Simulation summary

We ran RPBE on rescaled PBEsol geometries on the (2 2 -1) surface of RuAl [Pm-3m, No. 221] (unreconstructed, vicinal to (110), most stable step-edge termination (PBEsol, mid-range chemical potentials), lowest-coordinated atom 7-fold Al, excess of 0.5 Al atoms per period relative to bulk plus terraces) (remark: not checked against measurements) and found that its surface energy per unit area (chemical potentials midway between the pure elements' limits) is 2.06 J m-2.
When Ge on Si's site next to interstitial H in 4H-SiC [P63mc] (4H polytype, charge +1, Cs symmetry) is calculated with RPBE at r2SCAN's lattice, the H–C bond length at the defect is 1.122 Å.
When the gas-phase reaction B(vinyl)Cl2 → BHCl2 + C2H2 is calculated with transition-state theory on r2SCAN-D4//PBE0-D3(BJ) (remark: not checked against measurements), the log10 of the high-pressure-limit rate constant in s⁻¹ at 200 °C is -14.5, the log10 of the high-pressure-limit rate constant in s⁻¹ at 300 °C is -9.7 and the log10 of the high-pressure-limit rate constant in s⁻¹ at 400 °C is -6.2.
We ran r²SCAN on an O atom (neighbours Ga at 1.89 Å (which has 4 O), Ga at 1.92 Å (4 O), In at 2.37 Å (6 O), In at 2.38 Å (4 O); 2.63 Å from the defect) at an O vacancy (charge +1; the missing O was bonded to 2 In and 1 Ga; nearest metals In at 2.0 Å, In at 2.1 Å, Ga at 2.3 Å, Ga at 3.5 Å and In at 3.8 Å) in melt-quenched amorphous InGaZnO4 (quench rate 270 K/ps) (remark: not checked against measurements; a learned potential made the glass; this form is never the stable one in HSE06) and found that its one-third of the trace of the ¹⁷O hyperfine tensor is -66.8 MHz, its smallest-magnitude principal component of the oxygen-17 hyperfine interaction is -57.1 MHz, its principal ¹⁷O hyperfine coupling constant of intermediate magnitude is -57.2 MHz and its largest-magnitude ¹⁷O A-tensor principal component is -86.2 MHz.